With HISS, we obtain for a vacancy of Ga next to interstitial H in β-Ga2O3 [C2/m] (on the Ga site with 4 O neighbours at a mean 1.84 Å, net spin 1 μB at charge -1 and 0 μB at charge -2, in a metastable form at charge -1) (remark: such values missed their lab check) a ΔE_rel at q = -1, initial geometry q = -2 of 1.43 eV, a Huang–Rhys factor S for relaxation in charge state -1 from the geometry of charge state -2 of 35, an effective mode energy in charge state -1, one-dimensional -1/-2 configuration coordinate of 36 meV, a ΔE_rel at q = -2, initial geometry q = -1 of 1.53 eV, a Huang–Rhys factor S for relaxation in charge state -2 from the geometry of charge state -1 of 34 and an effective mode energy in charge state -2, one-dimensional -1/-2 configuration coordinate of 40 meV. Calculations on Si on Hf's site in HfZrO4 [Pc] (net spin 0 μB at charge 0 and 1 μB at charge -1, in a metastable form at charge 0) with DFT (r2SCAN) (remark: from an extrapolated curve; such values missed their lab check) yield a ΔE_rel at q = -1, initial geometry q = 0 of 1.47 eV and a Huang–Rhys factor S for relaxation in charge state -1 from the geometry of charge state 0 of 50. With DD-r²SCAN, we obtain for C_{i}-P_{C} in 4H-silicon carbide [P6_3mc] (on the hexagonal site of C, net spin 0 μB at charge +1 and 1 μB at charge 0) (remark: may be a broken-symmetry spin state; it has rearranged away from the named sites; such values missed their lab check) a ΔE_rel at q = +1, initial geometry q = 0 of 1.37 eV, a Huang–Rhys factor S for relaxation in charge state +1 from the geometry of charge state 0 of 32, an effective mode energy in charge state +1, one-dimensional +1/0 configuration coordinate of 41 meV, a ΔE_rel at q = 0, initial geometry q = +1 of 0.58 eV, a Huang–Rhys factor S for relaxation in charge state 0 from the geometry of charge state +1 of 10 and an effective mode energy in charge state 0, one-dimensional +1/0 configuration coordinate of 52 meV.